Simulation summary

- ordered In1.5Al0.5O3 [R3], +5.4% shear deformation between [1-100] and [0001]: DFT (PBEsol) (remark: doubtful) hole eff. mass (directional harmonic avg.) 2.524 m_e
- NiPdCo2Ge4 [Pm], (001) in-plane biaxial strain of +1.5%: DFT (PBEsol) length of lattice vector a 5.478 Å, length of lattice vector b 3.410 Å, c-axis lattice parameter 5.889 Å, mass per unit volume 8.656 g cm⁻³, average distance from each atom to its closest neighbor 2.349 Å, minimum first-shell distance around Co 2.273 Å
- Cr3W2Ta3N4 [P4mm], P = 4 GPa: DFT (PBE) atomic volume 11.3 Å3/atom
- NiTa3Si4 [Pm]: DFT (PBEsol) (remark: doubtful: the average over energy may be far from the value at the Fermi level itself, and can even change the other way) electronic density of states near the Fermi level (within about 0.2 eV) 0.439 states/eV per atom